LDA predicts that hexagonal FeCo4Mn in #191 (uniaxial strain ∥ [0001]: -2.4%) has a density of states within about 0.2 eV of the Fermi level of 1.805 states/eV per atom, a spin polarisation near the Fermi level of 11.02 % and a largest spin moment on one atom of 1.616 μB.
PBEsol+SOC gives LiNi in R-3m (on the lattice of MgNi) (remark: doubtful: the average over energy may be far from the value at the Fermi level itself, and can even change the other way) a density of states within about 0.2 eV of the Fermi level of 1.118 states/eV per atom.
r2SCAN predicts that K3BiSe4 in Cmmm has an energy of formation of -0.79 eV/atom.
r2SCAN predicts that rhombohedral Y2RuNi3 in #166 has a density of states within about 0.2 eV of the Fermi level of 0.834 states/eV per atom.